First-principles data

Ca3Mg7Ir4 in C2/m was studied in r²SCAN, where its DOS at E_F with SOC equals 0.31 per eV per atom and its cohesive energy E_c including the spin-orbit interaction equals 3.43 eV per atom.
GaAl5 in Cmmm was studied in r²SCAN, where its PDOS(E_F) of gallium 4s orbitals per eV per atom of Ga equals 0.12, its PDOS(E_F) of gallium 4p orbitals per eV per atom of Ga equals 0.22 and its PDOS(E_F) of aluminum 3p orbitals per eV per atom of Al equals 0.23.
Within r²SCAN, Zr6C5 in C2/c is found to have an unscreened free-carrier plasma energy ħω_p of 3.19 eV, a minimum unscreened plasma energy over polarizations of 2.72 eV, a lowest plasmon energy of 19.61 eV, a solar absorptance at zero transmittance of 53 %, a visible light transmittance of a 10 nm film of 30 % and a hyperbolic bandwidth of 0.00 eV.
La2ScZrP4 in P2/m was studied in r²SCAN, where its second-order elastic constant C46 equals 22.0 GPa.
Au2Zn4Sn in P42/mnm was studied in r²SCAN, where its Fermi-level density of states equals 0.32 per eV per atom.
HfCd in P4/nmm was studied in r²SCAN, where its volume per atom equals 21.3 Å³/atom.
Within r²SCAN, ZrFeP in P4/nmm (remark: metallic, and in good metals electrons carry most of the heat) is found to have a bulk/shear modulus ratio of 1.71, a compressional wave velocity of 6.67 km/s, a speed of sound (transverse waves) of 3.82 km/s, an average speed of sound of 4.24 km/s, a T_D of 515 K and a minimum lattice thermal conductivity of 1.3 W m⁻¹ K⁻¹.
Within r2SCAN+U, CsK2PuCl6 in R3 is found to have a convex hull distance ΔE_hull of 41 meV atom⁻¹ and a D_calc of 3.01 g cm⁻³.